1. BaPt2Ga (space group R-3m): r2SCAN field gradient Vzz (Ba) -16.9 ×10²¹ V/m², field gradient's asymmetry (Ba) 0.00, quadrupole coupling size (Ba) 96.2 MHz, highest NQR line (Ba) 48.1 MHz, field gradient Vzz (Ga) 10.1 ×10²¹ V/m², field gradient's asymmetry (Ga) 0.00
2. Bi2In3O8 (space group C2/m): r2SCAN elastic constant (C44) 41.7 GPa, elastic constant (C55) 41.0 GPa, elastic constant (C66) 22.3 GPa, elastic constant (C15) 12.7 GPa, elastic constant (C25) 5.3 GPa, elastic constant (C35) -15.1 GPa